Crystal & Symmetry & Case & Functional & Voronoi spin population of the atom [electrons] \\
\hline
monoclinic HfO$_2$ & P2$_1$/c & Nb–Si defect pair ($\mathrm{Nb_{Hf}}$–$\mathrm{Si_{Hf}}$), charge -1, spin 1, about C1 symmetry, nucleus: Hf with 7 O at 2.05 to 2.27 Å, 3.46 Å from the atom with the most spin & r2SCAN on HSE06 geometries & 0.008 \\